Calculated properties

[DFT (r2SCAN)] Ta5BaO8 in P4/m: absorption cross section per unit volume of a small sphere in water from 400 to 700 nm = 13 μm²/μm³, absorption cross section per unit volume of a small sphere in water from 700 to 1350 nm = 4.6 μm²/μm³
[DFT (r2SCAN)] RhPt2 in Cmcm: absorption cross section per unit volume of a small sphere in water from 400 to 700 nm = 9.3 μm²/μm³, absorption cross section per unit volume of a small sphere in water from 700 to 1350 nm = 2.0 μm²/μm³
[DFT (r2SCAN)] Ir3YbB2 in P6/mmm: absorption cross section per unit volume of a small sphere in water from 400 to 700 nm = 11 μm²/μm³, absorption cross section per unit volume of a small sphere in water from 700 to 1350 nm = 6.5 μm²/μm³
[DFT (r2SCAN)] MgCu2Au in Pmmn: absorption cross section per unit volume of a small sphere in water from 400 to 700 nm = 26 μm²/μm³, absorption cross section per unit volume of a small sphere in water from 700 to 1350 nm = 1.9 μm²/μm³
[DFT (r2SCAN)] Al5Zn2Hf4 in P2/m: absorption cross section per unit volume of a small sphere in water from 400 to 700 nm = 13 μm²/μm³, absorption cross section per unit volume of a small sphere in water from 700 to 1350 nm = 4.7 μm²/μm³
[DFT (r2SCAN)] GaPt2MgBa in I-4m2: absorption cross section per unit volume of a small sphere in water from 400 to 700 nm = 23 μm²/μm³, absorption cross section per unit volume of a small sphere in water from 700 to 1350 nm = 6.3 μm²/μm³
[DFT (r2SCAN)] PdNiSrSb2 in P4/nmm: absorption cross section per unit volume of a small sphere in water from 400 to 700 nm = 27 μm²/μm³, absorption cross section per unit volume of a small sphere in water from 700 to 1350 nm = 8.2 μm²/μm³
[r2SCAN+rVV10] Sb3Te2Se2 in C2/m: absorption cross section per unit volume of a small sphere in water from 400 to 700 nm = 10 μm²/μm³, absorption cross section per unit volume of a small sphere in water from 700 to 1350 nm = 3.7 μm²/μm³